Computed values

At the HSE06 hybrid DFT level, Sr3GeO5 (I4cm) shows a computed band gap of 4.50 eV. According to HSE06 hybrid DFT, CsZnAuSe2 (Cmme) has a computed band gap of 2.72 eV. According to r2SCAN meta-GGA, YZrGa3 (Cmcm) has a computed band gap of 0.00 eV. At the HSE06 hybrid DFT level, Sn2P2S6 (R-3) shows a computed band gap of 2.09 eV.